Formula, Symmetry, Case, Theory, net magnetic moment of the simulation cell (spin only) [μ_B], Highest spin magnetic moment among all atomic sites [μ_B]
BaBr₂ (barium bromide), P31m, "neutral Ba monovacancy (site 2 of 2), 27-site supercell", GGA-PBEsol, 0.008, 0.001
CaAl₂O₄ (monocalcium aluminate), P2₁/m, "Pt substituting for Al (site 2 of 2), 6.25% Pt-doped", r²SCAN, 1, 0.543